{"formula": "β-Ge3N4", "sg": "P6_3/m", "xc": "r²SCAN", "calculated derivative of the energy gap with respect to ln V [eV]": -11.38, "band gap pressure coefficient [meV per GPa]": 57.3, "calculated volume deformation potential of the minimum direct band gap [eV]": -11.38}